Calculations on Mn3Ir3Sn2 (P4mm) with PBE yield a net magnetization of 1.03 μB/atom.